DFT results

formula	space group	system	functional	remark	result
Mo2SSe3	P3m1	+3.6% uniaxial strain along [0001]	r2SCAN	-	hole mass (harmonic mean over directions) 1.405 m_e
boron nitride	P63/mmc	(0001) biaxial strain, ε = +1%	non-SCC DFTB+LJ (tight binding)	doubtful	hole mass (harmonic mean over directions) 1.008 m_e
TiMg2SiO6	R3	-	mBJ	doubtful	hole mass (harmonic mean over directions) 2.034 m_e
AlGaO3	Cm	-	vdW-DF-C09	-	hole mass (harmonic mean over directions) 4.044 m_e
BaFCl	P4/nmm	fixed PbFCl cell	LDA	-	hole mass (harmonic mean over directions) 1.226 m_e
Al3YLa2O9	P-3m1	-	r2SCAN+D3(BJ)-ATM	-	hole mass (harmonic mean over directions) 0.858 m_e; shear modulus (Hill average) 145.8 GPa; Young's modulus (Hill average) 357.7 GPa; elastic constant C11 430.4 GPa; elastic constant C12 121.2 GPa
Al8As7Sb	Pm	+2.4% axial strain along [010] at fixed cross-section	TPSS	-	hole mass (harmonic mean over directions) 0.312 m_e
chalcopyrite silver gallium ditelluride	-	-	PBEsol	doubtful: the gap is so narrow that the bands may be inverted	hole mass (harmonic mean over directions) 0.072 m_e
As2TaNbO8	Pm	-	PBEsol	-	hole mass (harmonic mean over directions) 2.023 m_e
HgZn5Te6	Pm	-	PBEsol+D3(BJ)	-	hole mass (harmonic mean over directions) 0.145 m_e
silicon dioxide	P6322	(11-20) biaxial strain, ε = -0.75%	PBE+D3	-	hole mass (harmonic mean over directions) 1.716 m_e
HfZrSn2S8	-	sheet	PBEsol	-	hole mass (harmonic mean over directions) 0.343 m_e